Computed values

At the r2SCAN+U+rVV10 level, RbTlMn$_2$Br$_6$ [C2/c, monoclinic] shows a magnitude of the Mn spin magnetic moment with spin-orbit coupling of 4.40 Bohr magnetons. According to r2SCAN+U, Fr$_3$Co$_2$F$_7$ [I4/mmm, tetragonal] has a magnitude of the Co spin magnetic moment with spin-orbit coupling of 2.61 Bohr magnetons. According to r2SCAN, Fe$_3$Pt$_{12}$Zn [P4/mmm, tetragonal] has a magnitude of the Fe spin magnetic moment with spin-orbit coupling of 3.57 Bohr magnetons. According to r2SCAN, Ce5Cm3N8 [R-3m] has a magnitude of the Ce spin magnetic moment with spin-orbit coupling of 0.53 Bohr magnetons and a magnitude of the Cm spin magnetic moment with spin-orbit coupling of 6.33 Bohr magnetons. At the r2SCAN+U+rVV10 level, Tl3MnIn3I8 [R-3m] shows a magnitude of the Mn spin magnetic moment with spin-orbit coupling of 4.66 Bohr magnetons. According to r2SCAN, NbRuRhAu [Pmmm, orthorhombic] has a magnitude of the Ru spin magnetic moment with spin-orbit coupling of 0.16 Bohr magnetons, a magnitude of the Rh spin magnetic moment with spin-orbit coupling of 0.13 Bohr magnetons and a net spin magnetic moment including spin–orbit interaction of 0.26 μB per formula unit. At the r2SCAN level, YbCr$_2$Si$_2$ [I4/mmm, tetragonal] shows a magnitude of the Yb spin magnetic moment with spin-orbit coupling of 0.21 Bohr magnetons, a magnitude of the Cr spin magnetic moment with spin-orbit coupling of 2.94 Bohr magnetons and a net spin magnetic moment including spin–orbit interaction of 0.22 μB per formula unit. According to r2SCAN+U, Rb$_3$NpF$_8$ [I4/mmm, tetragonal] has a magnitude of the Np spin magnetic moment with spin-orbit coupling of 1.69 Bohr magnetons and a net spin magnetic moment including spin–orbit interaction of 1.88 μB per formula unit. At the r2SCAN+U level, Br6 Cs1 Li2 U1 [C2/c, monoclinic] shows a magnitude of the U spin magnetic moment with spin-orbit coupling of 2.67 Bohr magnetons and a net spin magnetic moment including spin–orbit interaction of 2.90 μB per formula unit. According to r2SCAN+U, ZnNi$_2$WO$_6$ [R3, rhombohedral] has a magnitude of the Ni spin magnetic moment with spin-orbit coupling of 1.67 Bohr magnetons. At the r2SCAN level, Ra2Ag5CmS6 [C2/m] shows a magnitude of the Cm spin magnetic moment with spin-orbit coupling of 6.53 Bohr magnetons. At the r2SCAN level, Ba5Os2O9Br2 [P63/mmc] shows a magnitude of the Os spin magnetic moment with spin-orbit coupling of 1.01 Bohr magnetons. At the r2SCAN+U level, Tl$_3$CuMn$_2$Cl$_9$ [C2/m, monoclinic] shows a magnitude of the Cu spin magnetic moment with spin-orbit coupling of 0.49 Bohr magnetons and a magnitude of the Mn spin magnetic moment with spin-orbit coupling of 4.36 Bohr magnetons. At the r2SCAN+rVV10 level, UGeTe$_4$ [Cmc2$_1$, orthorhombic] shows a magnitude of the U spin magnetic moment with spin-orbit coupling of 1.97 Bohr magnetons. At the r2SCAN+U+rVV10 level, KTl$_3$Co$_2$Cl$_8$ [P-3m1, trigonal] shows a magnitude of the Co spin magnetic moment with spin-orbit coupling of 2.57 Bohr magnetons. At the r2SCAN level, Cu1 H6 O6 Ra2 [P2_1/c, monoclinic] shows a magnitude of the Cu spin magnetic moment with spin-orbit coupling of 0.67 Bohr magnetons and a net spin magnetic moment including spin–orbit interaction of 1.00 μB per formula unit.